Calculated properties

GdTlO<sub>2</sub> (space group Pnma)
functional: PBE+U
largest single-site spin moment (m<sub>max</sub>): 6.840 μB